Calculated properties

## MoHf2SiC4 (P3m1, no. 156), P3m1 ordering, 20% unlike pairs
RPA@r2SCAN results
energy relative to the P3m1 ordering with 40% unlike pairs: 14.35 meV atom⁻¹